HSE predicts that Mg2Rh2Si (space group P4/mbm) has a N(E) within ~0.4 eV of E_F of 0.318 states/eV per atom.
HSE predicts that a neutral Ru-on-P antisite in Sc6RuP2 (space group P31m) (27-atom cell) has a N(E) within ~0.4 eV of E_F of 0.648 states/eV per atom.
SevenNet-l3i5 (machine-learned potential) gives Mg3Lu2ScN3O3 (space group C2/m) a mean atomic volume of 12 Å³/atom.
GGA-PBEsol gives Pu3Al (space group P4mm) a N(E) within ~0.4 eV of E_F of 2.464 states/eV per atom and a highest spin moment of any atom of 3.556 μB.
r²SCAN+SOC gives a LaAu2ZnAl(100) slab (space group I-4m2) (4.2 Å film) (remark: doubtful: it includes the strain energy of another functional's geometry) a surface energy σ of 1.3 J m-2.
DFT-LDA gives a NiCuAl(001) slab (space group Cmcm) (9.5 Å film) an electron work function of 5.0 eV.
optB88-vdW predicts that a BaIr4In6(100) slab (space group I-42m) (10.5 Å film) (remark: doubtful: it includes the strain energy of another functional's geometry) has a surface energy σ of 1.4 J m-2.
HSE gives a SrAg2Te2(001) slab (space group C2/c) (13.5 Å film) a computed energy gap of 1.7 eV.
HISS+SOC predicts that a Li3NbO4(100) slab (space group I4/mmm) (8.2 Å film) has a computed energy gap of 5.2 eV.
r²SCAN predicts that a Ra2ZrO4(001) slab (space group I4/mmm) (13.8 Å film) has an E_vac − E_VBM of 3.6 eV.
PET-MAD-S 1.6+D3(BJ) (machine-learned potential) gives CsHg2TlSe4 (space group I222) a mean atomic volume of 34 Å³/atom.
rev-vdW-DF2 gives a neutral Pd vacancy (V_Pd) (site 1 of 3) in PdNi2Se2 (space group C2/m) (40-atom cell, from the pure elements) (remark: doubtful: it includes the strain energy of another functional's geometry) a formation energy of 0.8 eV.
HSE predicts that a (100) surface slab of Sr2Pd2Bi3 (about 11 Å thick (on the ordered crystal's own axes), with Sb for the outermost Bi) has a N(E) within ~0.2 eV of E_F of 0.218 states/eV per atom.
GGA-PBEsol gives a BaCu2Se2(001) slab (space group Pnma) (10.6 Å film) (remark: doubtful: this method may have relaxed the cell to another structure than the given one) a surface energy σ of 0.7 J m-2.
As measured, MgGeO3 (phase not stated) has a formation enthalpy of -1208.3 kJ/mol (298 K). WC predicts that MgGeO3 ilmenite (remark: doubtful: it includes the strain energy of another functional's geometry) has a heat of formation of -2.2 eV per atom.
PET-MAD-S 1.6 (machine-learned potential) gives HfScNbB6 (space group P-6m2) a polycrystalline transverse sound velocity of 5.174 km/s and a Debye temperature (elastic) of 792.6 K.